Calculated properties

Crystal & Symmetry & System & Method & V/N [Å3/atom] \\
\hline
Bi2ScHf3As2 & #156 & - & HSEsol & 22.0 \\
MoW5 & #12 & under biaxial strain of +1.2% in the (100) plane & EAM (force field) & 16.1 \\
ordered NaBr0.5I0.5 & #74 & - & SevenNet-l3i5 (machine-learned potential) & 31.3 \\
AlAgBaF6 & #149 & pressurized to 6 GPa & GGA-PBEsol & 14.7 \\
La4IrRh3Au2 & Cm & +2.25% uniaxial strain along [100] & r2SCAN meta-GGA & 23.4 \\
Pt3CoSr2Si4 & #115 & - & WC & 17.7 \\
Ti2TaSiGe5 & C2 & - & PET-OMAD-S (machine-learned potential) & 15.3 \\
Ag2Pd5S & #107 & - & optB86b-vdW & 15.8 \\